According to ωB97M-V//ωB97X-D3(BJ), the gas-phase ligand exchange TiH(CH3)Cp2 + SiH4 → TiH2Cp2 + SiH3CH3 (remark: not checked against measurements) has a Δ‡H at 298 K (singlet PES, referenced to separated reactants) of 69.2 kJ/mol.

According to PW6B95-D3(BJ)//ωB97X-D3(BJ) (ωB97X-V for some structures), the gas-phase protolysis Ru(acac)2(CO)2 + HI → Ru(acac)I(CO)2 + Hacac (Hacac: acetylacetone (enol), acac: acetylacetonate) (remark: the same calculation in ωB97M-V missed its lab check on activation energies) has a Δ‡H at 298 K (singlet PES, referenced to separated reactants) of 47.1 kJ/mol.

At the ωB97M-V//ωB97X-D3(BJ) level, the gas-phase reaction Al(CH₃CH(CH₃)O)(CH₃)₂ + CH₃CH₂OH → Al(CH₃CH₂O)(CH₃)₂ + CH₃CH(CH₃)OH (remark: this method missed its lab check on activation energies; the saddle lies below the separated products) shows a Δ‡H at 298 K (singlet PES, referenced to separated reactants) of -66.2 kJ/mol.

According to ωB97M-V//ωB97X-D3(BJ), the gas-phase ligand exchange BHBr2 + SiH4 → BH2Br + SiH3Br (remark: not checked against measurements) has a Δ‡H at 298 K (singlet PES, referenced to separated reactants) of 66.5 kJ/mol.